Simulation summary

We ran PET-MAD-S 1.6 (machine-learned potential) on cubic Hf1 O3 Pb1 in #221 (same cell size and shape as PbTiO3) and found that its lowest zone-center optical phonon frequency (negative if imaginary) is -162.4 1/cm. When hexagonal MoP ((0001) in-plane biaxial strain of -1.2%) is calculated with optB88-vdW, the lowest zone-center optical phonon frequency (negative if imaginary) is 396.0 1/cm. We ran PBE on MoSi2-type Cr2Al (under uniaxial strain of +2% in the [110] direction) and found that its lowest zone-center optical phonon frequency (negative if imaginary) is 206.4 1/cm. We ran MACE-MPA-0 (machine-learned potential) on rhombohedral Na2 Nb1 O6 Ta1 in #146 and found that its lowest zone-center optical phonon frequency (negative if imaginary) is 89.15 1/cm. When 1T-TiSSe is calculated with rev-vdW-DF2, the lowest zone-center optical phonon frequency (negative if imaginary) is 124.6 1/cm. When sphalerite ZnTe ((110) in-plane biaxial strain of +1.5%) is calculated with PBEsol, the lowest zone-center optical phonon frequency (negative if imaginary) is 172.3 1/cm. We ran PET-OMat-S (machine-learned potential) on orthorhombic Mn1 Nb1 O4 in #65 (remark: not the ground state) and found that its lowest zone-center optical phonon frequency (negative if imaginary) is -59.67 1/cm. We ran PBEsol on trigonal Cu2 Ga1 In1 O4 in #164 and found that its lowest zone-center optical phonon frequency (negative if imaginary) is 41.25 1/cm. We ran SevenNet-0 (machine-learned potential) on tetragonal Ca2 Fe1 O6 Sb1 in #123 and found that its lowest zone-center optical phonon frequency (negative if imaginary) is -65.42 1/cm. We ran PBEsol on hexagonal Li3P in P63/mmc (+1% biaxial strain in the (11-20) plane) and found that its lowest zone-center optical phonon frequency (negative if imaginary) is 125.5 1/cm. We ran MACE-MPA-0 (machine-learned potential) on SrCaPt3O8 in R3m and found that its lowest zone-center optical phonon frequency (negative if imaginary) is 119.0 1/cm. We ran PET-OMat-S (machine-learned potential) on Mo5Al3 in I4/mcm and found that its lowest zone-center optical phonon frequency (negative if imaginary) is 69.25 1/cm. When LuGaO3 in C2/m is calculated with SevenNet-0 (machine-learned potential), the lowest zone-center optical phonon frequency (negative if imaginary) is 43.10 1/cm. When ZrGe2SiO8 in Cmm2 is calculated with rigid-ion Morse (force field), the lowest zone-center optical phonon frequency (negative if imaginary) is 74.89 1/cm. We ran PBEsol on body-centered tetragonal ZnO (under uniaxial strain of -0.75% in the [100] direction) and found that its lowest zone-center optical phonon frequency (negative if imaginary) is 38.08 1/cm. When cubic Sc3 Tl1 in #221 is calculated with PBE, the lowest zone-center optical phonon frequency (negative if imaginary) is 114.0 1/cm.